DFT results

Compound, System, Functional, Remark, Adsorption energy E_ads (negative = exothermic) [eV]
GaMe3 adsorbed on α-cristobalite SiO2(101) with 2.4 OSiMe3 and 2.4 OH per nm², "molecular adsorption, coverage 0.61 nm⁻²", r2SCAN+rVV10, "not checked against measurements; distant slab atoms move, so it may depend on the cell's size; one of several forms of this termination", -0.68